Calculated properties

interstitial-type H defect near the boundary of non-crystalline La2O3 on non-crystalline SiO2, depth of 4.0 Å in amorphous La2O3 from interface 1, 1 O neighbor(s) in charge state +2, 2 La neighbor(s) in charge state -1, EF = E_VBM of a-La2O3, referenced to molecular H2 by r²SCAN (remark: one site in one model; the H stays a proton, with its electrons on the stack's own atoms; a charge may be bound only by the small cell; not checked against measurements) -> formation energy (charge 0) 0.75 eV
CHCHCC adsorbed on the Ir (100) facet by optB88-vdW//rev-vdW-DF2 (remark: the same calculation in rev-vdW-DF2 missed its lab check) -> formation energy (against CH4(g) and H2(g)) 3.78 eV
CH2N(CH)CH2CH2N adsorbed on the Co/Si-terminated CoSi2(110) surface by RPBE//rev-vdW-DF2 (remark: the same calculation in rev-vdW-DF2 missed its lab check) -> formation energy (against CH4(g), NH3(g) and H2(g)) 5.94 eV
SiHCl2 on Ru/Si-terminated RuSi(110) (CsCl type) with 7.2 Cl/nm² precoverage, 0.97 nm² surface supercell by optB88-vdW//rev-vdW-DF2 (remark: the same calculation in rev-vdW-DF2 missed its lab check on clean surfaces; the layer rearranges into a higher form than its reference, and a lower one may exist; an adsorbed state may be short-lived) -> formation energy (against HCl(g), SiH4(g) and H2(g)) -2.12 eV, change in adsorption energy from the clean surface (positive if weaker) 0.94 eV
F on O's site in amorphous Ga-Zn oxide (Ga:Zn = 2:1), mean over 5 sites with 1 Ga + 1 Zn around the defect's anion, Fermi level at the conduction band minimum, against ½F2 and ½O2 by HSE06 (remark: a learned potential made the glass; not checked against measurements) -> formation energy (charge -1) 0.72 eV
Cu(CF3C(O)CC(CF3)O)(vtms) adsorbed on Al/Cu-terminated θ-CuAl2(101), vtms: vinyltrimethylsilane, SiC5H12 by optB88-vdW//rev-vdW-DF2 (remark: the same calculation in rev-vdW-DF2 missed its lab check; a bond is so stretched that an adsorbate may be little more than its pieces) -> formation energy (against Cu(s), CH4(g), SiH4(g), H2O(g), HF(g) and H2(g)) 10.56 eV
CH3CH(CH3)N adsorbate on Ni2Al3(10-11), Al-terminated by optB88-vdW//rev-vdW-DF2 (remark: the same calculation in rev-vdW-DF2 missed its lab check) -> formation energy (against CH4(g), NH3(g) and H2(g)) 0.47 eV
aluminum vacancy near the interface of (0001)-oriented Al0.25Ga0.75N with Al2O3, 3.4 Å into the Al0.25Ga0.75N from interface 1, the Ga face, (0001), of Al0.25Ga0.75N against Al2O3, at a site bonded to 4 N, Fermi level at the VBM of Al0.25Ga0.75N, against fcc Al by HSE06 (remark: one site in one model; a broken-symmetry spin state; a hybrid's energy for a metal is a doubtful reference; not checked against measurements) -> formation energy (charge +1) 8.69 eV
silicon vacancy (V_Si) in the vicinity of the Si(001)-Si2N2O interface, 4-fold Si-coordinated site in Si, 5.0 Å away from interface 2, EF = EV(Si), μ from elemental Si by HSE06 (remark: one site in one model; not checked against measurements) -> formation energy (charge 0) 3.26 eV
SiH2SiH2 adsorbed on Ni-terminated δ-Ni2Si(100) (axes b < a < c) precovered with 13.4 Si per nm², 1.05 nm² cell by rev-vdW-DF2 (remark: this method missed its lab check on clean surfaces; the surface itself rearranges) -> formation energy (against SiH4(g) and H2(g)) -0.99 eV, change in adsorption energy from the clean surface (positive if weaker) 1.52 eV
CCCHCHCHCC adsorbed on Rh(100) by rev-vdW-DF2 (remark: this method missed its lab check) -> formation energy (against CH4(g) and H2(g)) 6.74 eV
c-C(CH3)(NCH3)N(CH3)SiH/Ni(111) by RPBE//rev-vdW-DF2 (remark: the same calculation in rev-vdW-DF2 missed its lab check; some starts fell apart, so it may be short-lived) -> formation energy (against CH4(g), NH3(g), SiH4(g) and H2(g)) 5.63 eV
interstitial hydrogen close to the interface of a-Al2O3 on 1L MoS2, 1.0 Å into the amorphous Al2O3 from interface 1, bonded to 1 O at charge +1, bonded to 1 S at charge -1, Fermi level at the VBM of monolayer MoS2, against H2 molecules by r2SCAN+rVV10 (remark: one site in one model; not converged with the cell's size; not checked against measurements) -> formation energy (charge +1) -1.75 eV
H interstitial close to the Ge(001)/HfO2 interface, 0.2 Å into the Ge from interface 1, the upper (001) face of Ge against HfO2, bonded to 1 O at charge +1, bonded to 1 O at charge -1, Fermi level at the VBM of Ge, against H2 molecules by HISS (remark: one site in one model; the H stays a proton, with its electrons on the stack's own atoms; not checked against measurements) -> formation energy (charge -1) 0.57 eV
interstitial-type O defect near the boundary of non-crystalline Al2O3 on non-crystalline SiO2, 0.9 Å from interface 2 on the amorphous Al2O3 side, Fermi level at the a-Al2O3 VBM, O2 molecules as reference, 4 Al neighbours (q = +2), 4 Al neighbours (q = -2) by HSE06 (remark: one site in one model; the defect moves or rebonds away from this site; not converged with the cell's size; not checked against measurements) -> formation energy (charge +1) 0.80 eV
Si vacancy near the interface of nitrided SiO2 on Si0.75Ge0.25(110) strained to Si, 2.7 Å inside Si0.75Ge0.25 measured from interface 1, 2 Ge + 2 Si first neighbours, Fermi energy at the top of the Si0.75Ge0.25 valence band, μ_Si referenced to Si by HISS (remark: one site in one model; a nearby site is lower; a lower state of another sort isn't counted; the defect moves or rebonds away from this site; includes a wider rearrangement of the stack; its rebonding leaves an atom further out short of a bond; not checked against measurements) -> formation energy (charge 0) 3.29 eV
O_As near the interface of Al2O3 on In0.5Ga0.5As(001) with As termination, 9.4 Å into the In0.5Ga0.5As from interface 2, the lower As-terminated (001) face of In0.5Ga0.5As against Al2O3, at a site bonded to 2 Ga + 2 In, Fermi level at the VBM of In0.5Ga0.5As, against O2 molecules and grey As by HISS (remark: one site in one model; not checked against measurements) -> formation energy (charge +1) -1.02 eV, formation energy (charge 0) 0.04 eV, formation energy (charge -1) 0.84 eV
interstitial C near the interface of SiO2 on 4H-SiC(1-100), 1.2 Å into the amorphous SiO2 from interface 2, bonded to 1 C + 3 Si at charge +2, bonded to 4 Si at charge -2, Fermi level at the VBM of 4H-SiC, against graphite by HISS (remark: one site in one model; includes a wider rearrangement of the stack; the defect moves or rebonds away from this site; not converged with the cell's size; not checked against measurements) -> formation energy (charge 0) 2.69 eV
SiFCH3(ads) on the mixed Mo–Si termination of tetragonal MoSi2(110) by r2SCAN+rVV10//rev-vdW-DF2 (remark: the same calculation in rev-vdW-DF2 missed its lab check) -> formation energy (against CH4(g), SiH4(g), HF(g) and H2(g)) -1.68 eV
CH2OH adsorbed on Mo(321) already carrying 1.2 C6H6 adsorbates per square nanometre, 1.67 nm² surface supercell by rev-vdW-DF2 (remark: this method missed its lab check on clean surfaces) -> formation energy (against CH4(g), H2O(g) and H2(g)) 0.37 eV
oxygen vacancy in amorphous indium–tin oxide (In:Sn atomic ratio 5:1), mean over sites, Fermi level at the conduction band minimum, against ½O2 by HSE06 (remark: a learned potential made the glass; not checked against measurements; some of its traps are shallow in r2SCAN, and may ionise in a larger cell; at some sites another trap is over 1 eV lower) -> formation energy (charge 0) 3.31 eV
CoCl* on Co/Si-terminated CoSi(100) precovered with 20.5 Co*/nm², 1.17 nm² surface supercell by RPBE//rev-vdW-DF2 (remark: the same calculation in rev-vdW-DF2 missed its lab check on clean surfaces) -> formation energy (against Co(s), HCl(g) and H2(g)) -0.87 eV, change in adsorption energy from the clean surface (positive if weaker) -0.28 eV
interstitial H near the interface of amorphous ZrO2 on amorphous Al2O3, 4.2 Å into the amorphous ZrO2 from interface 2, bonded to 1 O at charge +1, bonded to 2 Zr at charge -2, Fermi level at the VBM of amorphous ZrO2, against H2 molecules by r²SCAN (remark: one site in one model; the H stays a proton, with its electrons on the stack's own atoms; not checked against measurements) -> formation energy (charge 0) 1.54 eV
interstitial-type O defect near the boundary of non-crystalline HfO2 on non-crystalline Al2O3, 0.9 Å into the amorphous HfO2 from interface 1, bonded to 1 Hf + 1 O at charge +2, bonded to 2 Al + 1 Hf at charge -2, Fermi level at the VBM of amorphous HfO2, against O2 molecules by r²SCAN (remark: one site in one model; includes a wider rearrangement of the stack; not checked against measurements) -> formation energy (charge +2) -0.23 eV